Computed values

- anti-CdCl2-type Y2C(11-20) surface, 7.1 Å thick film: r2SCAN+rVV10 density of states within about 0.2 eV of the Fermi energy 0.703 states/eV per atom
- NbTaCN(11-20) surface (space group R3m, No. 160), 7.8 Å thick film: GGA-PBEsol density of states within about 0.2 eV of the Fermi energy 0.419 states/eV per atom
- CoNiGeSi (space group Pmn21), (010) surface, 15.8 Å film: GGA-PBEsol density of states within about 0.2 eV of the Fermi energy 0.561 states/eV per atom
- FeCoB2 (space group Pmc21), (010) surface, 11.7 Å film: GGA-PBEsol density of states within about 0.2 eV of the Fermi energy 0.727 states/eV per atom, spin polarisation near the Fermi level -40.05 %, largest atomic spin magnetic moment 2.008 μB
- V2Ti2CN(100) surface (space group C2/m, No. 12), 3.4 Å thick film: GGA-PBEsol density of states within about 0.2 eV of the Fermi energy 1.200 states/eV per atom
- NiCu4 (space group R-3m), (10-11) surface, 4.3 Å film: GGA-PBE density of states within about 0.2 eV of the Fermi energy 0.593 states/eV per atom
- PdRuGe2(100) surface (space group P2_1, No. 4), 14.5 Å thick film: r²SCAN density of states within about 0.2 eV of the Fermi energy 0.258 states/eV per atom
- Sn2AuPd2Ag(10-10) surface (space group P-3m1, No. 164), 4.0 Å thick film: DFT-LDA density of states within about 0.2 eV of the Fermi energy 0.476 states/eV per atom
- WMo (space group Imma), (001) surface, 13.3 Å film: LDA (VWN) density of states within about 0.2 eV of the Fermi energy 0.682 states/eV per atom
- MgMnGe (space group P4/nmm), (001) surface, 19.3 Å film: r²SCAN density of states within about 0.2 eV of the Fermi energy 0.514 states/eV per atom, largest atomic spin magnetic moment 2.745 μB
- PbAl(100) surface (space group C2/m, No. 12), 21.1 Å thick film: GGA-PBEsol density of states within about 0.2 eV of the Fermi energy 0.470 states/eV per atom
- TiSi(100) surface (space group Cmmm, No. 65), 3.6 Å thick film: r2SCAN+rVV10 density of states within about 0.2 eV of the Fermi energy 0.951 states/eV per atom
- SnMn3(0001) surface (space group P6_3/mmc, No. 194), 6.4 Å thick film: GGA-PBEsol density of states within about 0.2 eV of the Fermi energy 1.312 states/eV per atom, spin polarisation near the Fermi level -4.46 %, largest atomic spin magnetic moment 2.354 μB
- MoWTa(100) surface (space group Fmm2, No. 42), 7.9 Å thick film: DFT-LDA density of states within about 0.2 eV of the Fermi energy 0.954 states/eV per atom
- NbVN2(110) surface (space group Cmc2_1, No. 36), 7.9 Å thick film: DFT-LDA density of states within about 0.2 eV of the Fermi energy 0.672 states/eV per atom
- Ni2LaSi2(100) surface (space group I4/mmm, No. 139), 8.2 Å thick film: r²SCAN (remark: doubtful) density of states within about 0.2 eV of the Fermi energy 0.671 states/eV per atom